DFT results

At the r2SCAN+rVV10//rev-vdW-DF2 level, the Langmuir–Hinshelwood step cyclo[CH(O)CHCHCH$_{2}$CHCH](a) + O(a) → cyclo[CH(O)CHCHCHCHCH](a) + OH(a) over Ir(100) (remark: the same calculation in rev-vdW-DF2 missed its lab check) shows an energy barrier measured from the isolated adsorbed reactants of 1.03 eV.
At the r2SCAN+rVV10 level, the reaction Ge-Ge + H2 → Ge-H + H-Ge of one molecule with one Ge-Ge bond in amorphous phase of GeSe (for one 2.55 Å bond taken as typical, between an attacked Ge with 2 Se and 2 Ge nearest neighbours and a leaving Ge with 3 Se and 1 Ge at 105°, 115° and 132° to the bond) (remark: this method missed its lab check on reaction energies; a learned potential made the glass; includes a lasting rearrangement of the glass) shows a free energy change of the reaction at 25 °C with every gaseous species at 1 bar of 0.94 eV, a free energy change of the reaction at 400 °C with every gaseous species at 1 bar of 1.42 eV and a free energy change of the reaction at 900 °C with every gaseous species at 1 bar of 2.06 eV.
At the r2SCAN+rVV10 level, a shorted capacitor of polar (Pca21) HfO2 (001) between Ti-ended TiN(111) electrodes (8 cation planes thick, rock-salt TiN strained to fit the film, abrupt single-domain model, polarization counted from cubic fluorite, with 1 O removed for each outermost cation at its top interface, polarized toward the top interface) (remark: not checked against measurements; electrons in the film probably pin an interface's barrier) shows a shift in the top-electrode electron injection barrier, referenced to the stoichiometric interface of -0.95 eV.
According to r2SCAN on r2SCAN+rVV10 geometries, 2H-MoS2 (P63/mmc) with Si on 2.08% of the S sites (7.7×10²⁰ cm⁻³) (bulk layered crystal, periodic array of neutral dopants, at the undoped r2SCAN+rVV10 lattice, no spin-orbit coupling) (remark: not checked against measurements) has an undoped-host energy of the K conduction-band valley measured from the conduction band minimum of 0.064 eV and a change on doping in the energy of the conduction valley at K relative to the band edge of 0.026 eV.
According to PBEsol on HSE06 geometries, a zirconium–nitrogen defect pair (Zr$_{\mathrm{Al}}$–N$_{\mathrm{O}}$) in α-Al$_{2}$O$_{3}$ (charge +1, spin 1/2, about C1 symmetry, nucleus: O with 3 Al at 1.85 to 2.01 Å and 1 Zr at 1.97 Å, 4.07 Å from the atom with the most spin) has a ¹⁷O hyperfine coupling (A$_{xx}$ + A$_{yy}$ + A$_{zz}$)/3 of -3.96 MHz, an anisotropic part b of the ¹⁷O hyperfine interaction (A∥ = a$_{iso}$ + 2b) of -4.44 MHz, an electric quadrupole interaction constant eQV_zz/h of O-17 of 2.23 MHz and a spin-up minus spin-down electron count in the atom's Voronoi cell of 0.025 electrons.
According to r2SCAN+rVV10, Cd adatom on free-standing 1L 1H-WS$_{2}$ with a WS6 nanopore (one W and all six S bonded to it absent) (remark: not checked against measurements; the empty opening is metastable; the atom falls into the opening, which then holds it; leaving the opening costs more) has a through-plane migration barrier across the sheet from the landing site of 0.00 eV.
At the HSE06 ΔSCF on r2SCAN geometries level, a Ga atom (with a share of the trapped electrons; neighbours O at 1.91, 1.92 and 1.98 Å; nearest metal Ga at 2.60 Å; 1.38 Å from the defect) at an O vacancy (charge 0; the missing O was bonded to 3 Ga; nearest metals Ga at 1.4 Å, Ga at 1.6 Å, Ga at 2.0 Å, Ga at 2.8 Å and Zn at 3.1 Å) in amorphous Ga-Zn oxide (Ga:Zn = 5:1) (remark: not checked against measurements; a learned potential made the glass) shows a Ga 2p chemical shift in binding energy, referenced to the average of all Ga sites in the defect-free film of -0.62 eV.
According to ωB97M-V//ωB97X-D3(BJ), the gas-phase insertion YCl3 + SiF2 → Y(SiClF2)Cl2 has an Eckart tunnelling factor κ at 100 °C for the highest TS of 1, an Eckart tunnelling factor κ at 200 °C for the highest TS of 1, an Eckart tunnelling factor κ at 300 °C for the highest TS of 1 and an Eckart tunnelling factor κ at 400 °C for the highest TS of 1.
At the RPBE//r2SCAN+rVV10 level, the ligand transfer F* + Hacac → acac* + HF, which hands acac to a top Zn atom (originally bonded to 5 F) on (110) ZnF$_{2}$ surface (lateral cell area of 1.65 nm²) (remark: not checked against measurements) shows a pre-reaction adsorption energy, negative for a bound state of -0.14 eV, a reaction energy from the separated reactants to the adsorbed products, before desorption of 0.75 eV and a reaction energy with the surface in its lowest-energy configuration found, separated reactants to separated products of 0.48 eV.
At the r2SCAN with half a core hole level, an O atom (neighbours Ga at 1.84 Å (which has 4 O), In at 2.08 Å (5 O), In at 2.19 Å (5 O); 2.13 Å from the defect) at an O vacancy (charge +2; the missing O was bonded to 2 In and 1 Ga; nearest metals Ga at 2.0 Å, In at 2.3 Å, In at 2.6 Å, Ga at 2.9 Å and Ga at 3.7 Å) in amorphous InGaO_x (In/Ga = 2/1) (broadened by 1 eV, energy scale aligned to the experimental peak of ZnO) (remark: not checked against measurements; a learned potential made the glass) shows a X-ray absorption cross-section σ at O K-edge peak 1 of 3 of 1.01 Mb, an O K-edge absorption cross section at the 2nd of 3 peaks of 0.97 Mb and a peak absorption cross section σ$_{peak}$ at the oxygen K edge (3rd peak out of 3) of 0.44 Mb.
According to ωB97M-V/SMD//B3LYP-D4 with no outer waters, the uncharged aqueous species [Zr(C$_{4}$H$_{2}$O$_{4}$)(OH)$_{2}$(H$_{2}$O)$_{2}$] (distorted octahedral, singlet, ligand bound by 2 carboxyl O; ligand, in any protonation state: maleate) has a HOMO level of -10.109 eV, a lowest unoccupied molecular orbital (LUMO) energy (state may be diffuse) of 0.301 eV, an implicit solvation energy of -187.7 kJ/mol and a total dipole μ$_{tot}$ of 14.56 D.
At the B2GP-PLYP-D3(BJ)//ωB97X-D3(BJ) level, the gas-phase dissociation AlCl2(iPr-amd) → AlCl(iPr-amd) + Cl (iPr-amd: N,N'-diisopropylacetamidinato) (remark: not checked against measurements) shows an energy required to break the bond at T = 0 K of 5.37 eV.